DFT results

CaNiAl, (010)-oriented film, thickness: approx. 8 Å, indexing: ordered cell, substitution: Pt for outermost Ni by HSEsol -> vacuum work function 3.17 eV
platinum pernitride (Pa3̄), substitutional Ru on the Pt site (RuPt), 1/8 substitution by TASK (remark: doubtful: the moment doesn't fit the electron count, so bands are partly filled on this k-mesh) -> net spin magnetization integrated over the cell 1.309 μ_B, maximum local spin moment 0.835 μ_B